Calculated properties

At the GGA-PBEsol level, InGa$_{2}$N$_{2}$Sb [No. 8] shows a density of states within about 0.4 eV of the Fermi level of 0.197 states/eV per atom.